First-principles data

Crystal & Space group & Theory & Remark & E$_{form}$ [eV atom⁻¹] & experiment \\
\hline
Sr$_{3}$As$_{2}$ & Immm, #71 & RPA@r²SCAN & doubtful: it includes the strain energy of another functional's geometry & -1.17 & Sr3As2 (phase not stated): formation enthalpy -147.3 kcal/mol (298 K) \\
Fe$_{3}$Co$_{2}$ & P-3m1, #164 & MACE-MPA-0 (machine-learned potential) & - & 0.28 & - \\